Computed values

When MgCdZn₂O₄ (space group I4̄m2) ((001) in-plane biaxial strain of +3%, no out-of-plane cell relaxation) is calculated with r²SCAN, the strain energy per atom is 18.93 meV/atom and the average in-plane stress (σxx + σyy)/2 (tensile > 0) is 8.853 GPa.
When Li₂ScBS₄ (space group I4̄) is calculated with optB86b-vdW, the volume is 18.9 Å^3/atom.
When hexagonal barium bromide (ε_[11̄00] = +1.5%, uniaxial) is calculated with r²SCAN, the average strain perpendicular to the loading direction is -0.507 %.
When Sn2Si3 (space group Imm2) (at 3 GPa) is calculated with r²SCAN, the longest Si–neighbour distance in the first coordination sphere is 2.558 Å and the volumetric strain is -3.928 %.
We ran r²SCAN on GaAlP₂ (space group R3̄m) (ε_biax = +2% in the (0001) plane) and found that its strain energy per atom is 9.244 meV/atom and its average in-plane stress (σxx + σyy)/2 (tensile > 0) is 3.532 GPa.
When Pt₃Ni₂In (space group P4/mmm) (lattice fixed to that of Pt₃Ni₂Au) is calculated with GGA-PBEsol (remark: without LO-TO splitting), the highest-frequency Γ mode without LO–TO splitting is 246 cm⁻¹.
When Y₃PdCd₂ (space group P4/mmm) is calculated with mBEEF, the N(E) within ~0.2 eV of EF is 0.667 states/eV per atom.
We ran GGA-PBEsol on Ta₅NbIr₂Ni₄ (space group I4/mmm) and found that its volume is 14.5 Å^3/atom.